1. La6Sb5As (C2/m, No. 12): HSE06 calculated bandgap energy 0.00 eV
2. CuPd2Te6 (P-31m, No. 162): r2SCAN+rVV10 nearest-neighbour bond length d(Cu–Te) 2.70 Å, nearest-neighbour bond length d(Pd–Te) 2.71 Å
3. C22H30MgN4O12 (P-1): r2SCAN+rVV10 per-atom electron population of the occupied O(2p) states 4.9, centre of gravity of the occupied O 2p states with respect to the top of the valence band -3.54 eV
4. Ba2AgIn3 (Cm, No. 8): r2SCAN G-modulus 17.5 GPa, E 44.8 GPa, Poisson's ratio ν 0.28, ρ 6.34 g/cm3, hydrostatic bulk modulus 33.5 GPa, universal elastic anisotropy (AU) 0.59
5. ScZrCoRh (F-43m, No. 216): r2SCAN orbital-resolved DOS at EF for Sc 3d (eV⁻¹ per Sc atom) 0.25, orbital-resolved DOS at EF for Zr 4d (eV⁻¹ per Zr atom) 0.53, orbital-resolved DOS at EF for Co 3d (eV⁻¹ per Co atom) 0.14, orbital-resolved DOS at EF for Rh 4d (eV⁻¹ per Rh atom) 0.18
6. Co2PtTe6 (P-31m, No. 162): HSE06 calculated electronic band gap Eg with SOC included 0.00 eV
7. RuSn4 (I4/mmm, No. 139): r2SCAN absorption cross section per particle volume (C_abs/V) for a small sphere immersed in water, 400 to 700 nm 10 μm²/μm³, absorption cross section per particle volume (C_abs/V) for a small sphere immersed in water, 700 to 1350 nm 6.4 μm²/μm³
8. Cs3LiTi7O16 (P1, No. 1): r2SCAN electron DOS mass mde 8.9 m_e, electron effective density of states (Nc) at 300 K 6.7e+20 cm^-3, energy offset of the second conduction band from the first 0.03 eV, effective hole mass 1.3 m_e, valence-band density-of-states effective mass 2.5 m_e, valence band effective density of states Nv at 300 K 1e+20 cm^-3